Computed values

At the SOGGA level, Sc₃AuGa₂ (#123) (remark: without LO-TO splitting) shows a top zone-centre optical mode of 243 cm-1.

According to HSEsol, Ag2CdSiTe4 (Fmm2) has a calculated VBM–CBM gap of 1.02 eV.

According to DFT-PBEsol, silver incorporated on the aluminum sublattice in MnFe₂Al (#225) (site fraction 1/8) (remark: not the ground state) has a DOS within ~0.4 eV of EF of 1.121 states/eV per atom, a spin polarisation of the electronic states near the Fermi level of 60.95 %, a net spin magnetic moment per cell of 14.92 μB and a maximum site-projected spin moment of 2.220 μB.

According to DFT-HSE06, the (110) surface plane of ScNi₂Zn (#123) (11.0 Å thick layer) (remark: doubtful: it includes the strain energy of another functional's geometry) has a surface energy γ of 1.39 J m⁻².

At the DFT-r2SCAN level, a (110) thin film of RbScO₂ (film thickness ~10 Å, plane indexed on the ordered lattice, Cs replacing the outermost Rb atoms) shows an E_vac − E_CBM of 1.09 eV.

At the DFT (LDA) level, the (112̄0) surface plane of KClF₂ (#166) (8.6 Å thick layer) (remark: doubtful: it includes the strain energy of another functional's geometry) shows a surface energy γ of 0.18 J m⁻².

At the SevenNet-0 (machine-learned potential) level, a neutral N vacancy (next to 4 Hf and 2 Ti) in HfZrTi2N4 (P4/mmm) (32-atom cell, from the pure elements) shows a formation energy E_f of 3.46 eV.

At the DFT-r2SCAN level, cadmium incorporated on the chromium sublattice (4-fold site) in Cr₂₃C₆ (#225) (site fraction 1/23) shows a unit cell dimension a of 10.56 Å, an average of the 4 shortest interatomic distances from the doping site of 2.683 Å and a relative change in mean atomic volume of 2.316 %.

According to DFT-PBEsol, the (112̄0) surface plane of Al₄NP₃ (#160) (7.4 Å thick layer) has an ionisation energy of 5.68 eV.

According to PBEsol+DMFT, a neutral Fe-on-Al antisite in MnFeAl2 (Fm-3m) (32-atom cell) has a maximum dynamically screened moment of a d shell in the paramagnetic state of 2.426 μB and a maximum instantaneous local moment of a d shell of 2.819 μB.

At the MVS level, the (10-10) surface of InGa3Al2N6 (P31m) (9.6 Å film) shows an E_vac − E_CBM of 3.64 eV.

At the DFT-PBEsol level, MnB (#63) shows a DOS within ~0.4 eV of EF of 0.674 states/eV per atom, a spin polarisation of the electronic states near the Fermi level of 26.02 % and a maximum site-projected spin moment of 1.648 μB.